Calculated properties

Calculations on an O vacancy with Mg in place of Hf beside it near the interface of monoclinic HfO2(001) on amorphous SiO2 (z = 0.7 Å into m-HfO2, with z = 0 at interface 1) with HSE06 hybrid DFT (remark: one site in one model; this method missed its lab check) yield a height of the 0/-1 charge-state transition level above the valence band maximum of monoclinic HfO2 of 5.18 eV.